Calculated properties

Compound, Symmetry, System, Method, Remark, Result
Sc2Pd4ZnIn, R-3m, "(10-10) surface, 6.5 Å film", HSE, -, DOS within ~0.2 eV of E_F 0.406 states/eV per atom
simple cubic polonium, -, "(111) surface plane, d_slab = 11.4 Å", GGA-PBEsol, doubtful, DOS within ~0.2 eV of E_F 0.928 states/eV per atom
ScGeSe3, Cmc2_1, "free-standing 2D crystal, layer number N = 1", DFT-LDA, -, DOS within ~0.2 eV of E_F 0.278 states/eV per atom
hafnium zirconium nitride (Hf3ZrN3), R3m, -, HSE12s, "doubtful: the average over energy may be far from the value at the Fermi level itself, and can even change the other way", DOS within ~0.2 eV of E_F 0.467 states/eV per atom
CaLa intermetallic, P4/nmm, -, mBEEF, -, DOS within ~0.2 eV of E_F 1.282 states/eV per atom
tetragonal Heusler Rh2CoSb, -, "(100) surface plane, d_slab = 7.9 Å", GGA-PBEsol, -, DOS within ~0.2 eV of E_F 1.260 states/eV per atom; DOS spin polarization near E_F -43.57 %; max. atomic spin moment m_s 1.754 μ_B
PdNi2 intermetallic, P-3m1, "(10-11) surface plane, d_slab = 8.8 Å", GGA-PBEsol, -, DOS within ~0.2 eV of E_F 1.664 states/eV per atom; DOS spin polarization near E_F -63.98 %; max. atomic spin moment m_s 0.816 μ_B
ScInAl intermetallic, -, "(11-20) slab, t ≈ 14 Å, outermost Al atoms replaced with Mg", r²SCAN, -, DOS within ~0.2 eV of E_F 0.525 states/eV per atom
Mg6PtAg2, P-3m1, "(10-11) surface, 11.0 Å film", r2SCAN+SOC, -, DOS within ~0.2 eV of E_F 0.412 states/eV per atom
MnCuGa intermetallic, P-6m2, "(11-20) surface plane, d_slab = 4.1 Å", BEEF-vdW, -, DOS within ~0.2 eV of E_F 0.822 states/eV per atom; DOS spin polarization near E_F -49.76 %; max. atomic spin moment m_s 3.350 μ_B
barium copper phosphide (BaCu2P2), P4/nmm, "(100) surface plane, d_slab = 4.2 Å", r2SCAN+D3(BJ), -, DOS within ~0.2 eV of E_F 0.386 states/eV per atom
magnesium scandium bromide (MgSc2Br6), C2/m, -, rVV10, -, DOS within ~0.2 eV of E_F 0.676 states/eV per atom; Voigt–Reuss–Hill shear modulus 13.23 GPa; VRH-averaged elastic modulus E 33.67 GPa; Poisson's ratio (Hill) 0.273
Sc5Ni4Zn intermetallic, P4/mmm, "(110) surface plane, d_slab = 4.5 Å", GGA-PBEsol, -, DOS within ~0.2 eV of E_F 0.895 states/eV per atom
IrPt intermetallic, -, "(001) slab, t ≈ 8 Å, outermost Ir atoms replaced with Co", GGA-PBEsol, -, DOS within ~0.2 eV of E_F 1.770 states/eV per atom; DOS spin polarization near E_F -30.49 %; max. atomic spin moment m_s 1.890 μ_B
Sc4PdNi2Zn intermetallic, R-3m, "(10-10) surface plane, d_slab = 3.9 Å", r²SCAN, -, DOS within ~0.2 eV of E_F 0.737 states/eV per atom
silver(II) sulfate (AgSO4), I-4, "(100) surface plane, d_slab = 5.9 Å", GGA-PBEsol, -, DOS within ~0.2 eV of E_F 0.608 states/eV per atom